DFT results

Formula & Space group & Case & Functional & Remark & Result \\
\hline
2H-TaS2 & P63/mmc & -1.5% biaxial strain in the (0001) plane & rVV10 & - & minimum optical phonon frequency ω$_{min}$ at the Γ point (imaginary modes negative) 24.95 1/cm \\
BaSr$_3$Co$_2$Pd$_2$N$_2$ & Fmmm & ε$_{biax}$ = -0.5% in the (010) plane & SCAN+rVV10 & - & density of states within about 0.2 eV of the Fermi energy 0.387 states/eV per atom \\
TiNbCoAl$_5$ & P4/mmm & - & r²SCAN+rVV10 & - & density of states within about 0.2 eV of the Fermi energy 0.525 states/eV per atom \\
Co$_5$Ge & P2/m & - & r²SCAN+rVV10 & - & magnetization M 1.40 μ_B/atom \\
tetragonal silicon(IV) sulfide & - & - & DFT-HSE06 & - & computed band gap E$_g$ 4.21 eV \\
PdZr$_2$ & I4/mcm & - & PET-MAD-S 1.6 (machine-learned potential) & - & minimum optical phonon frequency ω$_{min}$ at the Γ point (imaginary modes negative) 94.07 1/cm \\
Mg$_2$LiAg & Fm$\bar{3}$m & - & BLYP & - & computed band gap E$_g$ 0.00 eV \\
Mg$_3$Cd$_2$ZnS$_6$ & P$\bar{4}$m2 & - & DFT-HSE06 & - & computed smallest direct gap 3.308 eV \\
SrCaZnAs$_2$ & Cmc2$_1$ & - & HISS & - & cell volume per atom 25.2 Å3/atom \\
ZnSnP2 & P-4m2 & -1% biaxial strain in the (001) plane & DFT-r2SCAN & - & cell volume per atom 22.3 Å3/atom \\
InSCl & R3m & - & rev-vdW-DF2 & without LO-TO splitting & highest-frequency Γ mode without LO–TO splitting 340 1/cm \\
Ge$_3$As$_4$ & Fd$\bar{3}$m & - & DFT-PBEsol & - & density of states within about 0.4 eV of the Fermi energy 0.539 states/eV per atom; frequency of the highest optical mode at Γ in the computed cell 221.0 1/cm \\
HgZn$_3$STe$_3$ & P3m1 & - & DFT-r2SCAN & - & ΔE$_f$ -0.49 eV/atom \\
Pd$_3$Rh & Pm$\bar{3}$m & at the lattice parameters of Pd$_3$Ag & DFT-r2SCAN & - & density of states within about 0.2 eV of the Fermi energy 1.899 states/eV per atom; ħω_p (directional average) 7.041 eV; bulk resistivity × MFP, directional mean 4.542 10⁻¹⁶ Ω m² \\
Co$_2$Pt$_2$IrAl & P4mm & - & TPSS & - & density of states within about 0.2 eV of the Fermi energy 0.991 states/eV per atom; spin polarisation in the vicinity of the Fermi level -46.73 %; highest spin moment of any atom 1.932 Bohr magnetons \\
NaCaClBr2 & Cmcm & - & DFT-r2SCAN & - & computed band gap E$_g$ 5.02 eV \\
BiSbS$_2$Br$_2$ & P$\bar{1}$ & - & rVV10 & - & ΔE$_f$ -0.70 eV/atom \\
Cu$_2$AgZn & Pm & - & DFT-r2SCAN & doubtful & average electron speed at the Fermi level 10.54 10⁵ m/s \\
Ga$_4$AlP$_4$Sb & Imm2 & ε$_{biax}$ = -3% in the (001) plane & DFT-HSE06 & - & computed smallest direct gap 1.339 eV; strain energy E$_s$ 17.58 meV per atom; half-trace of the in-plane stress tensor (compression negative) -4.438 GPa \\
ordered Ge$_{0.7}$Si$_{0.3}$ & R3m & - & DFT-r2SCAN & - & cell volume per atom 21.9 Å3/atom \\
ordered GeS$_{0.2}$Se$_{0.2}$Te$_{0.6}$ & Cm & - & DFT (LDA) & - & computed band gap E$_g$ 0.49 eV \\
HfIrRhSn & I-4m2 & - & DFT-r2SCAN & - & density of states within about 0.2 eV of the Fermi energy 0.273 states/eV per atom; average electron speed at the Fermi level 2.821 10⁵ m/s \\
beta-selenious anhydride & - & ε$_{biax}$ = -1.6% in the (001) plane & r²SCAN+D3(BJ) & - & minimum optical phonon frequency ω$_{min}$ at the Γ point (imaginary modes negative) 50.95 1/cm \\
Ca$_2$CuSi & Amm2 & - & LDA+SOC & doubtful: it includes the strain energy of another functional's geometry & ΔE$_f$ -0.35 eV/atom \\